DFT results

Calculations on an ordered monolayer of the thiol C18H38S (R-SH → RS* + ½ H2, R = octadecyl) on (110) face of bare molybdenum (surface density 4.77 molecules per nm², 1 in each cell) with r2SCAN+rVV10 on rev-vdW-DF2 geometries (remark: this kind of calculation missed its lab check; such changes were mostly too negative) yield a work function shift ΔΦ on coating of -2.02 eV.
With optB88-vdW on rev-vdW-DF2 geometries, we obtain for an ordered monolayer of the amine C4H11N (R-NH2 → RNH2*, R = butyl) on bare Cu(100) (3.94 molecules per nm², 1 per cell) (remark: this kind of calculation missed its lab check; such changes were mostly too negative; noisy by about 0.05 eV) a work function shift ΔΦ on coating of -2.36 eV.
Calculations on an ordered monolayer of the sulfonic acid C18H38O3S (R-SO3H → RSO3* + H*, R = octadecyl, H* on a surface anion) on bare (001)-oriented monoclinic HfO2 surface (surface density 2.53 molecules per nm², 2 in each cell) with r2SCAN+rVV10 on rev-vdW-DF2 geometries (remark: this kind of calculation missed its lab check; such changes were mostly too negative; includes a rearrangement of the surface) yield a Φ_coated − Φ_uncoated (step in E_vac at zero band bending) of -1.27 eV.
Calculations on an ordered monolayer of the carboxylic acid C9H18O2 (R-COOH → RCOO* + H*, R = octyl, H* on a surface anion) on pristine (0001) face of the α polymorph of Al2O3 (surface density 2.56 molecules per nm², 1 in each cell) with optB88-vdW on rev-vdW-DF2 geometries (remark: this kind of calculation missed its lab check; such changes were mostly too negative) yield a Φ_coated − Φ_uncoated (step in E_vac at zero band bending) of -1.21 eV.